trigonal ordered Hg₀.₇₅Zn₀.₂₅S₀.₅Te₀.₅ in P3m1 / r2SCAN meta-GGA / calculated band gap 0.0 eV
tetragonal vanadium digermanide (VGe₂) in I4/mmm / optPBE-vdW / density of states within about 0.4 eV of the Fermi level 0.527 states/eV per atom
tetragonal Ba₂ZrNbO₆ in P4/mmm, 1 + 1 superlattice / SCAN+rVV10 / calculated band gap 0.0 eV
Nb5RuSi2 in P-4m2 / DFT (PBEsol) / elastic constant C33 431.5 GPa / elastic constant C44 96.21 GPa / highest zone-centre vibration of the computed cell 319.4 cm⁻¹ / Poisson's ratio (Hill average) 0.277 / longitudinal speed of sound in a polycrystal 6.623 km/s / transverse speed of sound in a polycrystal 3.679 km/s
tetragonal VPd₂Pt₂ in P4/n, 2 + 2 superlattice / DFT (PBEsol) / density of states within about 0.4 eV of the Fermi level 1.095 states/eV per atom
VZnGa2 in I-4m2 / PET-OMAD-S (machine-learned potential) / formation energy -0.2 eV/atom
orthorhombic LaGaSe₂ in Pmn2₁ / DFT (PBEsol) / median energy of the optical transitions 3.586 eV / hole mass (harmonic mean over directions) 0.296 m_e
orthorhombic Ba₂Sr₃Pt in Immm / MACE-MPA-0 (machine-learned potential) / elastic Debye temperature 129.9 K